When cubic Ba2NbO6Rh (#225) is calculated with WC, the cell volume per atom is 13.1 Å3/atom.
When monoclinic Rb3Sc3Se5Te (#8) is calculated with DFT (r2SCAN), the cell volume per atom is 28.7 Å3/atom.
When orthorhombic BN (#42) (+2% biaxial strain in (010), no Poisson relaxation) is calculated with r2SCAN+rVV10, the mean nearest-neighbour distance is 1.473 Å, the distance from boron to the closest atom in its first coordination shell is 1.473 Å and the d_max from B to its first coordination shell is 1.473 Å.
When rhombohedral AlNZr2 (#160) is calculated with LAK (remark: doubtful: it includes the strain energy of another functional's geometry), the ΔHf is -1.12 eV/atom.
When tetragonal La2Mn2O3S2 (#139) (lattice fixed to that of La2Fe2O3S2) is calculated with DFT-PBEsol, the lowest ω_opt(Γ) (< 0 if imaginary) is 75.58 cm-1.
When tetragonal Na2PSe4Tl (#121) is calculated with hybrid DFT (HSE06), the calculated E_gap is 2.83 eV.
We ran hybrid DFT (HSE06) on monoclinic O6Sr2TiZr (#12) (biaxial ε∥ = -0.8%, (001) plane) and found that its calculated minimum direct energy gap is 4.259 eV.
When rhombohedral AuSbSn2 (#166) (biaxial ε∥ = +2%, (0001) plane) is calculated with DFT (r2SCAN), the DOS within ~0.2 eV of EF is 0.423 states/eV per atom, the avg. Fermi velocity vF is 9.800 10⁵ m/s, the energy difference ΔE with respect to the unstrained lattice is 2.865 meV atom⁻¹ and the average in-plane normal stress (+ tensile, − compressive) is 1.174 GPa.